Calculated properties

r2SCAN meta-GGA run on Pt6CoMn [P4/mmm], point defect Ga(Co), 1/4 substitution (remark: not the ground state; doubtful) finished: net spin moment of the cell = 28.91 μB
DFT (PBEsol) run on Sc4C3 [I-43d], point defect Br(C), 1/12 substitution (remark: doubtful: the moment doesn't fit the electron count, so bands are partly filled on this k-mesh) finished: net spin moment of the cell = 0.897 μB, largest spin moment on one atom = 0.055 μB
r2SCAN+rVV10 run on BaSn2F5I [Pmma], neutral F vacancy (site 2 of 3), 36-atom cell finished: net spin moment of the cell = 1 μB, largest spin moment on one atom = 0.052 μB
DFT (PBEsol) run on HgAg2SiSe2Te2 [C2], point defect Al(Hg), 1/4 substitution (remark: doubtful) finished: net spin moment of the cell = 0.333 μB, largest spin moment on one atom = 0.044 μB
r2SCAN meta-GGA run on Mo2VTiO10 [P4], point defect Ta(Mo), 1/4 substitution finished: net spin moment of the cell = 1 μB, largest spin moment on one atom = 0.472 μB
HSE06 hybrid DFT run on Al4Ga2P3As3 [P3m1], point defect Hg(Al) (site 4 of 4), 1/16 substitution (remark: doubtful) finished: net spin moment of the cell = 0.000 μB, largest spin moment on one atom = 0.000 μB
SCAN run on grossite (Al4CaO7), point defect Hf(Ca), 1/4 substitution (remark: doubtful: the moment doesn't fit the electron count, so bands are partly filled on this k-mesh) finished: net spin moment of the cell = 0.906 μB, largest spin moment on one atom = 0.635 μB
PBEsol+U run on delafossite LaCuO2 [R-3m], As substituting for Cu, 1 in 8 finished: net spin moment of the cell = 2 μB